Calculated properties

PBE predicts that θ-CuGa2 in P4/mmm has a calculated band gap of 0.00 eV.